[PET-OMat-S (machine-learned potential)] La2ZrScBiSb in Imm2: compression modulus = 60 GPa
[DFT (PBEsol)] Sc4Co2Au in R-3m: compression modulus = 103 GPa
[PET-OMat-S (machine-learned potential)] BaMgAuZn in R3m: compression modulus = 36 GPa
[rVV10] In2Sb2Se3Te3 in C2/m: compression modulus = 36 GPa
[DFT (PBEsol)] Mg4AgIn5 in P4/mmm: compression modulus = 49 GPa
[DFT (PBEsol)] MgTl2Cl4 in C2/m: compression modulus = 18 GPa
[PET-MAD-S 1.6 (machine-learned potential)] Pt2ZnGa2 in P-3m1: compression modulus = 146 GPa
[SevenNet-l3i5+D3(BJ) (machine-learned potential)] Cu4Cd2Si2Te5S3 in P1: compression modulus = 57 GPa
[DFT (PBEsol)] tetragonal SiS2 in I-42d: compression modulus = 27 GPa
[DFT (PBEsol)] Sr4RhAg2 in C2/m: compression modulus = 28 GPa
[DFT (PBEsol)] Ni5Sn in Cmmm: compression modulus = 202 GPa
[HSE06 hybrid DFT] Fr3Y2LuS6 in C2/m: compression modulus = 44 GPa
[MACE-MPA-0 (machine-learned potential)] Bi2SO6 in C2/c: compression modulus = 112 GPa
[SevenNet-l3i5 (machine-learned potential)] ScZrNi2 in Fm-3m: compression modulus = 120 GPa
[MACE-MPA-0 (machine-learned potential)] LaPd7As2 in I4/mmm: compression modulus = 112 GPa
[DFT (PBEsol)] VMoF6 in R-3: compression modulus = 26 GPa
[PET-OMAD-S (machine-learned potential)] Na2CuCaYS4 in P-42m: compression modulus = 51 GPa
[PET-OMAD-S (machine-learned potential)] Ti2Al3Pt3 in Pmmn: compression modulus = 154 GPa
[SevenNet-l3i5 (machine-learned potential)] Pd4Au5 in I4/mmm: compression modulus = 148 GPa
[PET-OMat-S (machine-learned potential)] Y2Sc2Ag7Hg in P1: compression modulus = 77 GPa
[DFT (PBEsol)] BeAg2SnTe4 in I-42m: compression modulus = 49 GPa
[DFT (PBEsol)] Sc2TaV5Ru8 in I4/mmm: compression modulus = 241 GPa
[MACE-MPA-0 (machine-learned potential)] HfW3C4 in C2/m: compression modulus = 279 GPa
[MACE-MPA-0 (machine-learned potential)] MoNi2 in I4/mmm: compression modulus = 192 GPa
[r2SCAN meta-GGA] PdNi6 in R-3m: compression modulus = 209 GPa
[PET-OMat-S (machine-learned potential)] Au3InBiSb in Amm2: compression modulus = 69 GPa
[PET-OMat-S (machine-learned potential)] HfIr2Ga in Fmmm: compression modulus = 213 GPa
[MACE-MPA-0 (machine-learned potential)] YCo2BGe in I4mm: compression modulus = 118 GPa
[MACE-MPA-0 (machine-learned potential)] V5Cu in Cmmm: compression modulus = 157 GPa
[DFT (PBEsol)] Zr2TiZn3 in P4/mmm: compression modulus = 121 GPa
[DFT (PBEsol)] Ga2PSb in Pmc2_1: compression modulus = 66 GPa
[Stillinger-Weber (force field)] CdHgZn2Te4 in I-4: compression modulus = 48 GPa